[HSE06] TlSbF4 in P21/m: calculated smallest direct band-gap energy Eg,dir = 5.32 eV, calculated density = 5.30 g/cm³, signed distance to the hull of all other phases (positive above) = 14 meV/atom
[PBEsol] CrB-type VB: resistivity ρ at 300 K = 9.1 μΩ-cm [experiment: resistivity 35 μΩ cm (CrB type)]
[r2SCAN+rVV10] Bi2MgI2 in R-3m: calculated Eg = 0.85 eV
[at 0 K, r2SCAN+rVV10] HgICl in Cm: largest component of the clamped Pockels tensor = 22.50 pm/V, largest product of refractive index cubed and clamped Pockels coefficient = 183.1 pm/V, highest ratio of constant-strain n³r to relative permittivity along the field = 12.77 pm/V
[r2SCAN] BaAuGa in P63/mmc: cell volume per atom = 28.6 Å³ per atom
[PBEsol] Ru2ZrGa in Fm-3m: formation energy from the elements = -0.54 eV atom⁻¹
[PBEsol] KRh2P2 in I4/mmm: resistivity ρ at 300 K = 19.6 μΩ-cm
[PBEsol, Reuss's bound at 300 K] Zr3NiO in Cmcm: PBEsol-calculated K_Reuss at 300 K = 160 GPa
[PET-MAD, anharmonic (SCPH), static frequency at 300 K, on a structure that the potential relaxed and DFT didn't] antiperovskite Ca3SnO, temperature: 300: static SCPH frequency of the lowest zone-center optical mode at 300 K using an MLIP = 123 cm^-1
[HSE06] Ca4BiSbO in I4mm: calculated Eg = 1.54 eV
[r2SCAN, from the optical spectrum] Li2BiSb in P4/mmm: conduction-electron plasma energy = 8.35 eV
[r2SCAN+rVV10] Na2CN2 in C2/m: calculated smallest direct band-gap energy Eg,dir = 4.01 eV